Calculated properties

Within r²SCAN, Ca2PtSi in P21/m is found to have a bulk modulus of 55 GPa.

Within r²SCAN, Zr6Ti12O in R-3m is found to have a bulk modulus of 111 GPa.

Ti5Al11 in P4mm was studied in r²SCAN, where its bulk modulus equals 117 GPa.

Within r²SCAN, SrPtSb in #187 is found to have a bulk modulus of 68 GPa.

LiEr₃In₄ in #229 was studied in r2SCAN+rVV10, where its bulk modulus equals 62 GPa.

MnFe₃Al₄ in #139 was studied in r²SCAN, where its bulk modulus equals 117 GPa.

Within r²SCAN, Pd₅SnP in #123 is found to have a bulk modulus of 171 GPa.

Within r²SCAN, LiHf₇N₈ in #225 is found to have a bulk modulus of 255 GPa.